crystal; symmetry; method; result
Br5I7Sr6; Amm2; r²SCAN+rVV10; ΔE_f -2.1 eV/atom
Li5NiO8Si2; C2; r²SCAN+U; mean atomic volume 10 A^3/atom
NiZnBi; P21/m; r2SCAN; "unscreened Drude plasma frequency ħω_p 4.72 eV; minimum Drude plasma frequency over polarization directions 3.82 eV; lowest plasmon frequency 14.53 eV; quasi-static Q_LSPR (−ε_1/ε_2) at 633 nm 0.39; solar-weighted absorptance of an optically thick sample 37 %; daylight transmittance of a 10 nm film 23 %"
CaLaRu2Si2; P4mm; r2SCAN; "La quadrupolar coupling constant C_Q (absolute value) 27.6 MHz; max. NQR freq. (La) 5.92 MHz; zz component of the Ru electric-field-gradient tensor in its principal axis system 7.09 ×10²¹ V/m²; EFG asymmetry parameter η at the Ru site 0.35; Ru quadrupolar coupling constant C_Q (absolute value) 78.8 MHz; max. NQR freq. (Ru) 23.1 MHz"
PPbRb; P3m1; r²SCAN+SOC; "valence-band spin-splitting energy 53 meV; conduction-electron spin splitting 160 meV; CB spin-splitting coefficient α 2.0 eV Å"
Tm2MgGe2; P4/mbm; r2SCAN; "lightness (L*) 75; redness (a*) -2; CIELAB b* (+ yellow, − blue) 1; C* value in CIELAB color space 2"
AuGe2In3Yb3; P-62m; r2SCAN; "Yb-5d N(E_F) per eV per Yb atom 0.18; Yb-4f N(E_F) per eV per Yb atom 0.54; Au-5d N(E_F) per eV per Au atom 0.084; In-5s N(E_F) per eV per In atom 0.098; In-5p N(E_F) per eV per In atom 0.15; Ge-4s N(E_F) per eV per Ge atom 0.059"
Ca2PtSi2; P4/mbm; r2SCAN; "zz component of the Ca electric-field-gradient tensor in its principal axis system -1.93 ×10²¹ V/m²; EFG asymmetry parameter η at the Ca site 0.39; Ca quadrupolar coupling constant C_Q (absolute value) 1.91 MHz; max. NQR freq. (Ca) 0.403 MHz; zz component of the Si electric-field-gradient tensor in its principal axis system -3.44 ×10²¹ V/m²; EFG asymmetry parameter η at the Si site 0.45"
Bi4La5S; Immm; r²SCAN+rVV10; "average Bader volume of La 24.9 Å^3; average Bader volume of Bi 45.8 Å^3; average Bader volume of S 33.6 Å^3"
AlCuLa2; P2_1/m; r2SCAN; "ħω_p 2.60 eV; Fermi velocity v_F (rms) 3.67 ×10⁵ m/s; resistivity–mean free path product (ρλ) 27.9 ×10⁻¹⁶ Ω m²; smallest principal plasma frequency 2.21 eV; largest principal value of ω_p 2.83 eV; resistivity scaling figure of merit ρλ for the best axis 23.3 ×10⁻¹⁶ Ω m²"
Hf4RuCu; P4/mmm; r2SCAN; bulk modulus B_0 141 GPa
BaSn3; R-3m; r2SCAN; "unscreened Drude plasma frequency ħω_p 3.21 eV; minimum Drude plasma frequency over polarization directions 2.68 eV; lowest plasmon frequency 11.61 eV; quasi-static Q_LSPR (−ε_1/ε_2) at 633 nm 0.25; solar-weighted absorptance of an optically thick sample 36 %; daylight transmittance of a 10 nm film 21 %"